Computed values

At the DFT-PBEsol level, indium gallium aluminum phosphide (In2GaAl2P5) (R3m, #160) (-0.5% biaxial strain parallel to (10-10)) shows an orientationally averaged effective hole mass (harmonic average) of 0.246 mₑ, a strain energy of 0.528 meV/atom and a mean biaxial stress (tension positive) of -0.760 GPa.
According to MACE-MPA-0 (machine-learned potential), the Ti-Ta-Mo compound TiTaMo2 (Fm-3m, #225) has a B_0 of 180 GPa.
At the DFT-PBE level, L21 AuCuZn2 shows an electronic density of states near the Fermi level (within about 0.2 eV) of 0.245 states/eV per atom and a Fermi velocity averaged over the Fermi surface of 13.63 10⁵ m/s.
At the DFT-PBE level, cubic Ba2BiTaO6 shows a volume of 16.5 Å³/atom.
According to DFT-PBEsol, rubidium titanium platinum bromide (Rb4TiPtBr12) (P-3m1, #164) (-1.6% biaxial strain parallel to (0001)) has a computed E_g (direct) of 1.254 eV.
According to DFT-r2SCAN, WVS2Se2 (P-6m2, #187) (remark: doubtful: it includes the strain energy of another functional's geometry) has an E_form of -0.86 eV atom⁻¹.
According to DFT-r2SCAN, GeSnO3 (Amm2) has a m_e* of 0.35 mₑ.
According to SevenNet-l3i5 (machine-learned potential), Ta2VN3 (R32) has a G_H of 126.7 GPa, a Hill-averaged Young's modulus of 326.4 GPa, a C11 of 407.1 GPa, a C12 of 205.8 GPa, a C13 of 116.2 GPa and a C33 of 630.1 GPa.